| Formula | System | Theory | Remark | Participation of the named motion in the band [%] |
|---|---|---|---|---|
| alpha-cristobalite SiO₂ (101) surface carrying 4.9 × 10¹⁴ single silanols/cm² | band of the Hf-O stretch of O bonded to Hf and Zn (mixed with the motion of the slab's own bonds; one mode per cell) at the reacting site after the step Hf-O-H* + ZnEt2 → Hf-O-ZnEt* + C2H6 (earlier: HfCl4 binds at O-H and loses Cl as HCl, then H2O replaces the grafted group's Cl with OH, releasing HCl (three times)), slab model with a cell area of 1.6 nm² | r2SCAN+rVV10 | the product may have lower forms; less sure, as it couples to atoms that were held | 45 |